DFT (LDA) gives Ca2GeS4Sn in P2/m (lattice fixed to that of Ca2SnGeSe4) (remark: without LO-TO splitting) a highest zone-center phonon frequency of 233 cm⁻¹.